Task: estimate the DFT-HSE06 result for rhombohedral Li4AgNBr2 (R-3m, #166).
Answer: bulk modulus 40 GPa

Q: What does PET-OMat-S (machine-learned potential) give for cubic WV6Si (Pm-3, #200)?
A: The bulk modulus is 203 GPa.

Q: What does HSE03 give for tetragonal Ru2SrSi2 (I4/mmm, #139)?
A: The bulk modulus is 78 GPa.

Task: estimate the HISS+SOC result for tetragonal Al4GeSb2Te (I-42m, #121).
Answer: bulk modulus 59 GPa

Task: estimate the DFT-PBEsol result for tetragonal Ru6HfTa (P4/mmm, #123).
Answer: bulk modulus 278 GPa

Task: estimate the DFT-PBEsol result for orthorhombic Cu3PtRh2 (Amm2, #38).
Answer: bulk modulus 223 GPa

Task: estimate the DFT-r2SCAN result for cubic Sn3AlRu4 (Im-3m, #229).
Answer: bulk modulus 205 GPa

Task: estimate the PET-OMat-S (machine-learned potential) result for monoclinic In2Sr3As4 (C2/m, #12).
Answer: bulk modulus 33 GPa